Computed values

orthorhombic FeCo$_{3}$Si$_{2}$O$_{8}$ [No. 74] by PBE+U → net magnetization 0.1 μB per atom
Bi2FeAlS6 [R3] by HSE06 hybrid DFT → net magnetization 0.5 μB per atom
PdNiCuAg [Cm] by DFT-LDA → net magnetization 0.1 μB per atom
rhombohedral CsNiP$_{3}$O$_{9}$ [No. 146] by HSE06 hybrid DFT → net magnetization 0.1 μB per atom
MgCu2-type dysprosium dialuminide by DFT (PBEsol) → net magnetization 1.6 μB per atom [measured: saturation moment per atom 3.03 μB (C15)]
Rb2CdFeF6 [P4/mmm] by PBE+U → net magnetization 0.0 μB per atom
tetragonal ZrMnCu$_{2}$ [No. 99], with the lattice vectors of ZrTiCu$_{2}$ by DFT (PBEsol) → net magnetization 0.9 μB per atom
tetragonal Mn$_{3}$Sn [No. 139], ε$_{biax}$ = +2.4% in the (001) plane by DFT (PBEsol) → net magnetization 0.2 μB per atom
cubic CCTO [No. 204], ε$_{biax}$ = +1.5% in the (111) plane by DFT (PBEsol) → net magnetization 0.1 μB per atom
monoclinic MnFe$_{2}$Pd$_{3}$ [No. 10], with the lattice vectors of MnFe$_{2}$Ni$_{3}$ by DFT (PBEsol) → net magnetization 1.6 μB per atom
Cd2Cr4O9F2 [C2/m] by r2SCAN meta-GGA → net magnetization 0.5 μB per atom
tetragonal Mn$_{3}$Fe$_{3}$Sn$_{2}$N$_{2}$ [No. 115] by r2SCAN meta-GGA → net magnetization 1.5 μB per atom
B2 MnPd [No. 221], (001) in-plane biaxial strain of +1.5%, no out-of-plane cell relaxation by DFT (PBEsol) → net magnetization 0.0 μB per atom
τ-manganese aluminum by DFT (PBEsol) → net magnetization 1.1 μB per atom
hexagonal MnNiP [No. 189], ε$_{biax}$ = -0.8% in the (0001) plane by PBE+rVV10L → net magnetization 0.8 μB per atom
manganese disulfide, 2D sheet by r2SCAN meta-GGA (remark: not the ground state) → net magnetization 1.0 μB per atom